Simulation summary

Compound	Case	Theory	Remark	Result
Ta substituting for Ru at the Σ5 (310)[001] symmetric tilt grain boundary in CsCl-type RuAl	one solute atom per 0.84 nm²	PBEsol	not checked against measurements	lowest segregation energy, referenced to a substitutional site in bulk RuAl (negative values favour segregation) -1.44 eV
the third transition state in the aqueous cleavage of the Ge-Si bond of Ge(OSiH3)3-SiH3 (a cluster model of SiGe under its native oxide) by HF2⁻	3 further explicit waters, etchant at 1 mol/L, associative path; at this point: Ge-Si breaks and H transfer	B3LYP-D4/C-PCM	-	interatomic distance r(Ge-Si) for the bond to the departing group 3.303 Å; abs(ν_imag) 152 cm^-1
gaseous PF2Br	name: bromodifluorophosphine	binary-encounter-Bethe (BEB) theory on Hartree-Fock orbitals with an ωB97M-V threshold	not checked against measurements	total electron ionization cross section at 12 eV 0.136 Å²; total electron ionization cross section at 15 eV 1.05 Å²; total electron ionization cross section at 20 eV 2.54 Å²; total electron ionization cross section at 30 eV 5.04 Å²; total electron ionization cross section at 50 eV 7.32 Å²; total electron ionization cross section at 70 eV 7.95 Å²
Σ31 (651)[-111] symmetric tilt grain boundary in diamond-cubic Si	-	r2SCAN	from thin grains and few k-points, so it can be tenths of an eV off; may depend on the cell's size	highest occupied eigenvalue relative to the bulk VBM -0.04 eV; lowest unoccupied state energy referenced to the bulk conduction-band minimum 0.18 eV